First-principles data

Si(100)-(2×1), with one H on each dimer atom, C atom (in C5H13AlO; bonded to 3 H and C; one of 2 alike) of reacted AlMe2(OiPr) (inserted into a surface Si-Si bond), coverage 0.85 per nm² | HSE06 ΔSCF on r²SCAN+rVV10 geometries (remark: its lab check passed, but had no case like this; other products may be lower) | core-level C 1s binding energy (from the vacuum level of the adsorbate-free surface, calibrated to one measured line): 289.91 eV
bare NiAl(110), C atom (bonded to 3 H and Al; one of 2 alike) of intact adsorbed AlHMe2, coverage 1.08 per nm² | PBEsol ΔSCF on r²SCAN+rVV10 geometries (remark: its lab check passed, but had no case like this; partly dissociated, with a bond stretched by over 18%) | core-level C 1s binding energy (from the Fermi level, calibrated to one measured line): 283.06 eV
clean Mo(110) surface, C atom (bonded to 2 O and C, and to Mo of the surface) of intact adsorbed acetic acid, at a coverage of 0.89/nm² | PBEsol ΔSCF on r²SCAN+rVV10 geometries | core-level C 1s binding energy (from the Fermi level, calibrated to one measured line): 286.71 eV
α-cristobalite SiO2(101) with 4.9 single silanols per nm², C atom (in C8H18MoN2; bonded to 3 H and C; one of 6 alike) of the adsorbed product of the step O-Mo(NtBu)2(NMe2)* + H → O-Mo(NtBu)2* + HNMe2 (earlier: Mo(NtBu)2(NMe2)2 binds at O-H and loses NMe2 as HNMe2), coverage 0.61 per nm² | PBEsol ΔSCF on r²SCAN+rVV10 geometries (remark: its lab check passed, but had no case like this; the product may have lower forms) | core-level C 1s binding energy (from the vacuum level of the adsorbate-free surface, calibrated to one measured line): 290.05 eV